DFT results

B3LYP-D4/C-PCM with 12 explicit outer waters run on aqueous species Ce(NO₃)(H₂O)₇²⁺, capped square antiprismatic, doublet, ligand bound by 2 O; ligand, in any protonation state: nitrate finished: average distance between Ce and the ligand's coordinating O = 2.744 Å, average Ce–O distance to the coordinated water molecules = 2.578 Å, number of H-bonds donated by the solute to the outer waters = 14, number of hydrogen bonds accepted from outer-sphere water molecules = 5